Crystal & Symmetry & Theory & Formation energy [eV/atom] \\
\hline
Mg3Au2Zn7 & R-3m & DFT (r2SCAN) & -0.22 \\
orthorhombic Mo$_3$RuB$_3$ & Cmcm & DFT (r2SCAN) & -0.40 \\
Mn4NiIrAl2 & P-4m2 & DFT (r2SCAN) & -0.43 \\
BiNpBr6 & C2/m & r²SCAN+rVV10 & -1.31 \\
Ca6Ag5 & Immm & DFT (r2SCAN) & -0.24 \\
YPtAu2 & I-4m2 & DFT (r2SCAN) & -0.80 \\
SiBr3 & C2/m & r²SCAN+rVV10 & -0.83 \\
monoclinic Ba$_8$PtIn$_2$ & C2/m & DFT (r2SCAN) & -0.40 \\